* ordered InAs<sub>0.75</sub>P<sub>0.25</sub> (P-43m): the study of doping limits (r2SCAN+rVV10, against HSE06's band edges) E<sub>F</sub> − E<sub>V</sub> at the p-type doping limit -0.55 eV, CBM energy minus n-type Fermi-level pinning energy -1.12 eV
* Ba2B2O5 (P21/c): r²SCAN G 21 GPa, Young's modulus E 58 GPa
* OsRu (P-6m2), face: (0 0 1): r²SCAN A({0001})/A<sub>total</sub> from the Wulff construction 17 %
* O<sub>2</sub>SbY<sub>2</sub> (I4/mmm): r²SCAN magnetic moment per atom 0.00 μB/atom
* (010) monoclinic OTi surface: r²SCAN energy of fluorine adsorption with the regularized-restored SCAN (r²SCAN) functional -2.23 eV
* Ba<sub>8</sub>Cu<sub>12</sub>O<sub>25</sub>Y<sub>4</sub> (Pmmm): r²SCAN mean atomic volume 14.3 Å^3/atom
* Cl<sub>13</sub>KPb<sub>3</sub>Sr<sub>3</sub> (R3): an optimally tuned hybrid (PBE-based) tuned short-range Hartree–Fock exchange fraction 44.9 %, second central moment of the Wannier function used in the tuning procedure 1.44 Å²
* ordered Mg<sub>0.2</sub>Hg<sub>0.8</sub>Se<sub>0.2</sub>S<sub>0.8</sub> (I-4): r2SCAN+rVV10 magnetic moment per atom 0.00 μB/atom